Formula & Space group & Case & Theory & Remark & Result \\
\hline
3R-tungsten disulfide & - & +1.2% shear strain between [1-100] and [0001] & PET-OMAD-S+D3(BJ) (machine-learned potential) & - & energy relative to the unstrained cell 0.219 meV/atom; shear stress 0.372 GPa \\
Bi₃SbTe₆ & R3m, #160 & -1% biaxial strain in the (0001) plane & PET-MAD-S 1.6+D3(BJ) (machine-learned potential) & - & energy relative to the unstrained cell 1.158 meV/atom; mean in-plane stress, positive in tension -0.549 GPa \\
InGaO₃ & R-3, #148 & +1.6% uniaxial strain along [0001] & SevenNet-0 (machine-learned potential) & - & energy relative to the unstrained cell 1.683 meV/atom; uniaxial stress, positive in tension 2.934 GPa \\
Na₃AgO & Pm-3m, #221 & -0.8% biaxial strain in the (001) plane & DFT (LDA) & - & energy relative to the unstrained cell 0.699 meV/atom; mean in-plane stress, positive in tension -0.689 GPa \\
zinc oxide (ZnO) & - & freestanding sheet, +0.75% biaxial strain in its plane & rigid-ion Morse (force field) & - & energy relative to the unstrained cell 2.387 meV/atom; mean in-plane stress, positive in tension 1.258 N/m \\
copper cobalt tin selenide (Cu₂CoSnSe₄) & C2, #5 & +2% biaxial strain in the (001) plane & SevenNet-0 (machine-learned potential) & - & energy relative to the unstrained cell 4.221 meV/atom; mean in-plane stress, positive in tension 1.454 GPa \\
boron arsenide (BAs) & P6₃/mmc, #194 & -0.5% biaxial strain in the (0001) plane & GFN1-xTB (tight binding) & - & energy relative to the unstrained cell 1.519 meV/atom; mean in-plane stress, positive in tension -2.898 GPa \\
InGa3Se4 & P3m1 & -1% biaxial strain in the (0001) plane & SevenNet-l3i5+D3(BJ) (machine-learned potential) & - & energy relative to the unstrained cell 1.660 meV/atom; mean in-plane stress, positive in tension -1.050 GPa \\
tetragonal ruthenium sesquisilicide & - & -3% uniaxial strain along [001] & PET-MAD-S 1.6+D3(BJ) (machine-learned potential) & - & energy relative to the unstrained cell 9.616 meV/atom; uniaxial stress, positive in tension -7.567 GPa \\
La2LuAlO6 & R-3 & -2.25% biaxial strain in the (0001) plane, other dimensions held & DFT-PBE & - & energy relative to the unstrained cell 17.52 meV/atom; mean in-plane stress, positive in tension -9.828 GPa \\
PbGeCTe & - & freestanding sheet, -1% biaxial strain in its plane & rSCAN & - & energy relative to the unstrained cell 4.067 meV/atom; mean in-plane stress, positive in tension -2.662 N/m \\
elpasolite Cs2LiYCl6 & Fm-3m & +1% uniaxial strain along [110] & DFT-PBEsol & - & energy relative to the unstrained cell 0.269 meV/atom; uniaxial stress, positive in tension 0.306 GPa \\
ZrMoS4 & P-6m2 & +3% biaxial strain in the (0001) plane, other dimensions held & GFN1-xTB (tight binding) & doubtful: it relaxed to a cell whose proportions differ from the given one's by over 8% & energy relative to the unstrained cell 18.94 meV/atom; mean in-plane stress, positive in tension 4.870 GPa \\
titanium orthosilicate (TiSiO₄) & Cmmm, #65 & -1.5% biaxial strain in the (010) plane & DFT-PBE & - & energy relative to the unstrained cell 9.907 meV/atom; mean in-plane stress, positive in tension -11.62 GPa \\
ordered Ni₂In₁.₅Al₁.₅ & P2/m, #10 & +2.4% uniaxial strain along [100], other dimensions held & DFT-PBE & doubtful & energy relative to the unstrained cell 5.265 meV/atom \\
La3Ag3Si2Ge & P-6 & -1% biaxial strain in the (0001) plane & DFT-PBEsol & - & energy relative to the unstrained cell 1.694 meV/atom; mean in-plane stress, positive in tension -1.091 GPa \\
Si₇C & Amm2, #38 & -3.6% biaxial strain in the (001) plane & PET-OMat-S (machine-learned potential) & - & energy relative to the unstrained cell 24.73 meV/atom; mean in-plane stress, positive in tension -6.389 GPa \\
MgZn₅S₆ & Cm, #8 & +3% uniaxial strain along [001] & PET-MAD-S 1.6+D3(BJ) (machine-learned potential) & - & energy relative to the unstrained cell 4.096 meV/atom; uniaxial stress, positive in tension 2.261 GPa \\
TiVP₂S₆ & - & freestanding sheet, -1.6% biaxial strain in its plane & PET-OMat-S (machine-learned potential) & - & energy relative to the unstrained cell 4.259 meV/atom; mean in-plane stress, positive in tension -1.465 N/m \\
ferroelectric LiNbO3 & R3c & -1% uniaxial strain along [11-20] & DFT-r2SCAN & - & energy relative to the unstrained cell 0.583 meV/atom; uniaxial stress, positive in tension -1.779 GPa \\
ordered Mg₀.₂₅Cd₀.₇₅Te & Cm, #8 & +2.4% biaxial strain in the (010) plane, other dimensions held & PET-OMat-S (machine-learned potential) & - & energy relative to the unstrained cell 9.428 meV/atom; mean in-plane stress, positive in tension 1.686 GPa \\
Co₅Pd & P-3m1, #164 & -2.4% uniaxial strain along [1-100], other dimensions held & MACE-MPA-0 (machine-learned potential) & - & energy relative to the unstrained cell 6.853 meV/atom; uniaxial stress, positive in tension -7.927 GPa \\
ordered GaP₀.₂As₀.₈ & R3m, #160 & +2% biaxial strain in the (0001) plane & GFN1-xTB (tight binding) & - & energy relative to the unstrained cell 6.863 meV/atom; mean in-plane stress, positive in tension 2.267 GPa \\
ordered Sn₀.₅Si₀.₅O₂ & I-4, #82 & +1% biaxial strain in the (110) plane & DFT-PBEsol & - & energy relative to the unstrained cell 0.198 meV/atom; mean in-plane stress, positive in tension 0.386 GPa \\